An O atom (bonded to 1 In and 2 Ga at 1.83 to 2.12 Å) in amorphous phase of In-Ga-Zn-O with 3:2:1 cation stoichiometry (quenched structure 1, no defects) was studied in LAK on r2SCAN geometries (remark: such values missed their lab check; a learned potential made the glass), where its C_Q(¹⁷O) equals 3.13 MHz.